Simulation summary

hexagonal Sc$_3$Ni$_2$RuGa$_3$ (#189) by DFT (r2SCAN) → ħω_p 3.32 eV, Fermi velocity v$_F$ (rms) 3.44 ×10⁵ m/s, λ × ρ$_0$ 16.8 ×10⁻¹⁶ Ω m², minimum plasma energy ħω_p 2.54 eV, maximum plasma energy ħω_p 3.64 eV, resistivity–mean free path product along the best axis 14.7 ×10⁻¹⁶ Ω m²
orthorhombic La$_3$Rh$_2$Ag$_2$Si$_4$ (#71) by DFT (r2SCAN) → ħω_p 3.10 eV, Fermi velocity v$_F$ (rms) 3.61 ×10⁵ m/s, λ × ρ$_0$ 20.0 ×10⁻¹⁶ Ω m², minimum plasma energy ħω_p 2.94 eV, maximum plasma energy ħω_p 3.35 eV, resistivity–mean free path product along the best axis 16.3 ×10⁻¹⁶ Ω m²
cubic GdCu$_5$ (#216) by DFT (r2SCAN) → ħω_p 2.89 eV, Fermi velocity v$_F$ (rms) 2.99 ×10⁵ m/s, λ × ρ$_0$ 20.9 ×10⁻¹⁶ Ω m²
tetragonal In$_3$GaTe$_4$ (#121) by r2SCAN+rVV10 → ħω_p 0.45 eV, Fermi velocity v$_F$ (rms) 2.86 ×10⁵ m/s, λ × ρ$_0$ 742 ×10⁻¹⁶ Ω m², minimum plasma energy ħω_p 0.37 eV, maximum plasma energy ħω_p 0.49 eV, resistivity–mean free path product along the best axis 634 ×10⁻¹⁶ Ω m²
tetragonal MgNi$_2$RhC (#123) by DFT (r2SCAN) → ħω_p 3.55 eV, Fermi velocity v$_F$ (rms) 3.11 ×10⁵ m/s, λ × ρ$_0$ 13.6 ×10⁻¹⁶ Ω m², minimum plasma energy ħω_p 3.38 eV, maximum plasma energy ħω_p 3.86 eV, resistivity–mean free path product along the best axis 10.9 ×10⁻¹⁶ Ω m²
orthorhombic NbIr$_5$ (#65) by DFT (r2SCAN) → ħω_p 5.58 eV, Fermi velocity v$_F$ (rms) 5.56 ×10⁵ m/s, λ × ρ$_0$ 9.52 ×10⁻¹⁶ Ω m², minimum plasma energy ħω_p 4.22 eV, maximum plasma energy ħω_p 6.49 eV, resistivity–mean free path product along the best axis 7.31 ×10⁻¹⁶ Ω m²
tetragonal V$_5$MoRu$_4$ (#123) by DFT (r2SCAN) → ħω_p 4.81 eV, Fermi velocity v$_F$ (rms) 3.69 ×10⁵ m/s, λ × ρ$_0$ 8.60 ×10⁻¹⁶ Ω m², minimum plasma energy ħω_p 4.07 eV, maximum plasma energy ħω_p 5.14 eV, resistivity–mean free path product along the best axis 7.54 ×10⁻¹⁶ Ω m²
monoclinic La$_3$Au$_2$Sn$_2$ (#12) by DFT (r2SCAN) → ħω_p 2.65 eV, Fermi velocity v$_F$ (rms) 3.11 ×10⁵ m/s, λ × ρ$_0$ 23.9 ×10⁻¹⁶ Ω m², minimum plasma energy ħω_p 2.14 eV, maximum plasma energy ħω_p 3.11 eV, resistivity–mean free path product along the best axis 18.1 ×10⁻¹⁶ Ω m²
MnFe3Al2 (Cmmm) by DFT (r2SCAN) → ħω_p 3.78 eV, Fermi velocity v$_F$ (rms) 3.86 ×10⁵ m/s, λ × ρ$_0$ 15.2 ×10⁻¹⁶ Ω m², minimum plasma energy ħω_p 3.35 eV, maximum plasma energy ħω_p 4.24 eV, resistivity–mean free path product along the best axis 12.7 ×10⁻¹⁶ Ω m²
LaHfTiIr2 (I-4m2) by DFT (r2SCAN) → ħω_p 3.43 eV, Fermi velocity v$_F$ (rms) 3.28 ×10⁵ m/s, λ × ρ$_0$ 14.7 ×10⁻¹⁶ Ω m², minimum plasma energy ħω_p 2.93 eV, maximum plasma energy ħω_p 3.66 eV, resistivity–mean free path product along the best axis 13.1 ×10⁻¹⁶ Ω m²
cubic La$_4$Pt$_6$O$_{19}$ (#197) by DFT (r2SCAN) → ħω_p 0.67 eV, Fermi velocity v$_F$ (rms) 0.83 ×10⁵ m/s, λ × ρ$_0$ 96.3 ×10⁻¹⁶ Ω m², spin polarisation of the current -100 %
tetragonal Sc$_5$MgZn$_4$ (#123) by DFT (r2SCAN) → ħω_p 3.42 eV, Fermi velocity v$_F$ (rms) 3.21 ×10⁵ m/s, λ × ρ$_0$ 15.1 ×10⁻¹⁶ Ω m², minimum plasma energy ħω_p 3.16 eV, maximum plasma energy ħω_p 3.55 eV, resistivity–mean free path product along the best axis 13.8 ×10⁻¹⁶ Ω m²
hexagonal Mg$_3$RuPd$_2$In$_3$ (#189) by DFT (r2SCAN) → ħω_p 3.90 eV, Fermi velocity v$_F$ (rms) 5.67 ×10⁵ m/s, λ × ρ$_0$ 19.2 ×10⁻¹⁶ Ω m², minimum plasma energy ħω_p 3.83 eV, maximum plasma energy ħω_p 4.02 eV, resistivity–mean free path product along the best axis 17.6 ×10⁻¹⁶ Ω m²
tetragonal SrPt$_2$Sn$_2$ (#129) by DFT (r2SCAN) → ħω_p 4.76 eV, Fermi velocity v$_F$ (rms) 6.97 ×10⁵ m/s, λ × ρ$_0$ 15.5 ×10⁻¹⁶ Ω m², minimum plasma energy ħω_p 3.01 eV, maximum plasma energy ħω_p 5.42 eV, resistivity–mean free path product along the best axis 11.6 ×10⁻¹⁶ Ω m²
La3Ni7Au2 (R-3m) by DFT (r2SCAN) → ħω_p 2.41 eV, Fermi velocity v$_F$ (rms) 2.41 ×10⁵ m/s, λ × ρ$_0$ 22.5 ×10⁻¹⁶ Ω m², minimum plasma energy ħω_p 1.98 eV, maximum plasma energy ħω_p 3.09 eV, resistivity–mean free path product along the best axis 14.6 ×10⁻¹⁶ Ω m²
monoclinic AuH$_3$SI$_3$ (#7) by r2SCAN+rVV10 → ħω_p 2.75 eV, Fermi velocity v$_F$ (rms) 10.2 ×10⁵ m/s, λ × ρ$_0$ 66.6 ×10⁻¹⁶ Ω m², minimum plasma energy ħω_p 0.49 eV, maximum plasma energy ħω_p 4.71 eV, resistivity–mean free path product along the best axis 22.8 ×10⁻¹⁶ Ω m²
monoclinic La$_8$PtAg$_2$ (#12) by DFT (r2SCAN) → ħω_p 2.24 eV, Fermi velocity v$_F$ (rms) 2.76 ×10⁵ m/s, λ × ρ$_0$ 29.1 ×10⁻¹⁶ Ω m², minimum plasma energy ħω_p 2.01 eV, maximum plasma energy ħω_p 2.56 eV, resistivity–mean free path product along the best axis 23.5 ×10⁻¹⁶ Ω m²
monoclinic Ca$_4$NiZn (#15) by DFT (r2SCAN) → ħω_p 2.58 eV, Fermi velocity v$_F$ (rms) 3.61 ×10⁵ m/s, λ × ρ$_0$ 28.7 ×10⁻¹⁶ Ω m², minimum plasma energy ħω_p 2.34 eV, maximum plasma energy ħω_p 2.89 eV, resistivity–mean free path product along the best axis 23.7 ×10⁻¹⁶ Ω m²
tetragonal Sc$_3$Ni$_2$Ag (#123) by DFT (r2SCAN) → ħω_p 5.29 eV, Fermi velocity v$_F$ (rms) 5.18 ×10⁵ m/s, λ × ρ$_0$ 9.51 ×10⁻¹⁶ Ω m², minimum plasma energy ħω_p 4.40 eV, maximum plasma energy ħω_p 5.69 eV, resistivity–mean free path product along the best axis 8.54 ×10⁻¹⁶ Ω m²
ZrPd5Pt6 (Immm) by DFT (r2SCAN) → ħω_p 3.95 eV, Fermi velocity v$_F$ (rms) 2.81 ×10⁵ m/s, λ × ρ$_0$ 10.5 ×10⁻¹⁶ Ω m², minimum plasma energy ħω_p 3.73 eV, maximum plasma energy ħω_p 4.25 eV, resistivity–mean free path product along the best axis 9.22 ×10⁻¹⁶ Ω m²
PdTe (R3m) by DFT (r2SCAN) → ħω_p 3.68 eV, Fermi velocity v$_F$ (rms) 5.31 ×10⁵ m/s, λ × ρ$_0$ 21.0 ×10⁻¹⁶ Ω m², minimum plasma energy ħω_p 2.55 eV, maximum plasma energy ħω_p 5.26 eV, resistivity–mean free path product along the best axis 11.5 ×10⁻¹⁶ Ω m²
monoclinic Li$_2$HgZnF$_8$ (#12) by DFT (r2SCAN) → ħω_p 1.62 eV, Fermi velocity v$_F$ (rms) 2.20 ×10⁵ m/s, λ × ρ$_0$ 42.1 ×10⁻¹⁶ Ω m², minimum plasma energy ħω_p 0.20 eV, maximum plasma energy ħω_p 2.76 eV, resistivity–mean free path product along the best axis 14.6 ×10⁻¹⁶ Ω m²
orthorhombic Sc$_6$Pt$_5$Zn (#71) by DFT (r2SCAN) → ħω_p 4.50 eV, Fermi velocity v$_F$ (rms) 4.93 ×10⁵ m/s, λ × ρ$_0$ 12.8 ×10⁻¹⁶ Ω m², minimum plasma energy ħω_p 3.66 eV, maximum plasma energy ħω_p 4.87 eV, resistivity–mean free path product along the best axis 10.9 ×10⁻¹⁶ Ω m²
ZrNb2Ga2 (P4/mbm) by DFT (r2SCAN) → ħω_p 4.11 eV, Fermi velocity v$_F$ (rms) 4.33 ×10⁵ m/s, λ × ρ$_0$ 13.1 ×10⁻¹⁶ Ω m², minimum plasma energy ħω_p 3.22 eV, maximum plasma energy ħω_p 5.48 eV, resistivity–mean free path product along the best axis 7.60 ×10⁻¹⁶ Ω m²